Calculated properties

Ba₃Sb₂O₆ (space group P1̄, no. 2), (010) surface plane, on: cation; r²SCAN; cation-site CO adsorption energy: -0.27 eV; cation-site H₂O adsorption energy: -1.08 eV; relative energy of adsorption ΔE_ad(CO) − ΔE_ad(H₂O) at a surface metal or metalloid ion: 0.81 eV
O′3-type Na₃Co₂SbO₆, (131) surface plane; r²SCAN; cation-site CO adsorption energy: -0.72 eV
calcite-type VBO₃, (101̄4) surface plane, on: cation, u: V 3.5; r2SCAN+U with 3.5 eV on V; cation-site CO adsorption energy: -0.67 eV; cation-site H₂O adsorption energy: -1.28 eV; relative energy of adsorption ΔE_ad(CO) − ΔE_ad(H₂O) at a surface metal or metalloid ion: 0.61 eV
LiNiNbO₄ (space group P4₃22, no. 95), (110) surface plane, on: cation; r2SCAN+U; cation-site CO adsorption energy: -0.61 eV; cation-site H₂O adsorption energy: -1.02 eV; relative energy of adsorption ΔE_ad(CO) − ΔE_ad(H₂O) at a surface metal or metalloid ion: 0.41 eV
BaSrCaWO₆ (space group Pc, no. 7), (001) surface plane, on: cation; r²SCAN; cation-site CO adsorption energy: -0.28 eV
V4O7 (space group P-1), (011) surface, on: cation; r2SCAN+U; cation-site CO adsorption energy: -0.82 eV; cation-site H₂O adsorption energy: -1.20 eV; relative energy of adsorption ΔE_ad(CO) − ΔE_ad(H₂O) at a surface metal or metalloid ion: 0.38 eV
Ba₂VO₄ (space group P2₁/c, no. 14), (011) surface plane, on: cation, u: V 4; r2SCAN+U with 4 eV on V; cation-site CO adsorption energy: -0.25 eV